Calculated properties

trigonal Cd2SnS2Te (P-3m1) was studied in PET-OMAD-S (machine-learned potential), where its ΔHf equals -0.41 eV per atom.

Within DFT-PBEsol, Ge2Sn7C3 (Cm) is found to have a ΔHf of 0.54 eV per atom.

Within DFT-r2SCAN, rhombohedral RbGeCl3 (rubidium germanium chloride) (R-3) is found to have a ΔHf of -1.45 eV per atom.

orthorhombic Ba2SrSn3O9 (Cmmm) was studied in SevenNet-l3i5 (machine-learned potential), where its ΔHf equals -2.18 eV per atom.

Within RPA@r²SCAN, cubic Pd2CuIn (Fm-3m) is found to have a ΔHf of -0.48 eV per atom.

orthorhombic MgYAu2 (Amm2) was studied in DFT-r2SCAN, where its ΔHf equals -0.74 eV per atom.

Within SevenNet-l3i5 (machine-learned potential), orthorhombic Mo5Ge (Cmmm) is found to have a ΔHf of -0.01 eV per atom.

Within DFT-PBEsol, tetragonal NaTl2TaSe4 (I-42m) is found to have a ΔHf of -0.65 eV per atom.